Calculated properties

| Crystal | Symmetry | Case | Theory | Density of states N(E) averaged over approximately E_F ± 0.4 eV [states/eV per atom] |
|---|---|---|---|---|
| Ba2AgGa4Ge3 | C222 | Zn(Ga) (site 1 of 3), 1 out of 12 | GGA-PBEsol | 0.342 |
| Rh2Al5 | P6_3/mmc | Ge(Al) (next to 6 Al and 6 Rh), 1 out of 20 | SCAN | 0.218 |